Computed values

Formula & Symmetry & Functional & Result & measured \\
\hline
gold monoselenide & C2/m, No. 12 & HSE06, corrected for spin-orbit coupling & theoretical minimum direct energy gap 1.95 eV & - \\
A15 triniobium aluminide & - & r²SCAN+rVV10 & lattice constant a 5.172 Å & a = 5.18 Å (A15, metastable, argon jet quenched from 1940 C) \\
NaCl-type barium selenide & - & r²SCAN+rVV10 & shear modulus (isotropic average) 23.6 GPa; effective isotropic Young modulus Y 59.4 GPa; isotropic transverse contraction ratio 0.257; elastic constant C11 95.4 GPa; elastic constant C12 13.4 GPa; elastic constant C13 13.4 GPa & - \\
bismuth oxyiodate & Pca2_1, No. 29 & rev-vdW-DF2 & theoretical energy band gap 2.3 eV & optical gap 3.17 eV (powder, indirect, hydrothermal 72 h, 52 nm crystallites, diffuse reflectance Tauc plot) \\